According to r2SCAN, Ta3GaC (space group Cmcm) has a CIE L* of 77, a CIE 1976 a* coordinate of 1, a CIE b* of 5 and a CIELAB chroma of 5.